DFT results

With rev-vdW-DF2, we obtain for the splitting of surface-bound Ta(CH3O)5(NH) into surface-bound Ta(CH3O)5 and NH on the nitrogen-terminated (10-11) face of the epsilon phase of TaN (remark: this method missed its lab check; a much lower path may exist) an activation barrier relative to the adsorbed reactant of 1.88 eV.

With transition-state theory on rev-vdW-DF2//r²SCAN+rVV10, we obtain for the etch step *NH + HCl(g) → Cl (on 1 Al) + *NH-H (HCl splitting its H-Cl bond) on AlN(10-10) surface passivated with one fluorine atom on every top-layer aluminum and one hydrogen atom on every top-layer nitrogen (0.93 nm² cell) (remark: not checked against measurements) a log10 of the elementary-step rate per free surface site in s⁻¹ from the gas at p = 1 Torr and T = 25 °C of -28.7, a log10 of the elementary-step rate per free surface site in s⁻¹ from the gas at p = 1 Torr and T = 250 °C of -15.5, a log10 of the elementary-step rate per free surface site in s⁻¹ from the gas at p = 1 Torr and T = 600 °C of -8.5, a log₁₀[k(25 °C)/s⁻¹] for reaction from the adsorbed complex of -25.1, a log₁₀[k(250 °C)/s⁻¹] for reaction from the adsorbed complex of -9.6 and a log₁₀[k(600 °C)/s⁻¹] for reaction from the adsorbed complex of -1.4.